## K₄BaF₆ (R3̄c, no. 167)
DFT (r2SCAN) results
electron DOS effective mass: 0.58 m₀
effective density of states for electrons at T = 300 K: 1.1e+19 per cm³
CB1–CB2 separation: 1.89 eV
hole effective mass: 8.8 m₀
density of states effective mass of holes: 6.9 m₀
effective density of states at the valence band edge at 300 K: 4.5e+20 per cm³

## Ba3SrMg8 (P3m1)
DFT (r2SCAN) results
Ba 5d partial density of states at the Fermi level per eV per Ba atom: 1.31
Sr 4d partial density of states at the Fermi level per eV per Sr atom: 1.07